First-principles data

one Zn interstitial in carbon-doped oxide (SiCOH) with one in four bridges being CH2 (0 charge state, average over supercells) was studied in r²SCAN (remark: not checked against measurements; the glass is a bond-switching model), where its barrier to diffuse 10 Å from its lowest-energy site equals 2.78 eV.
Within r2SCAN+rVV10, the removal of one surface atom as SO2(g) on single layer of MoS2 in which 5.7 S per nm² have been exchanged for O (periodic surface cell, 1.40 nm² in area) (remark: not checked against measurements; an upper bound) is found to have a minimum removal energy over the sites sampled, any ligands coming from the surface of 9.01 eV.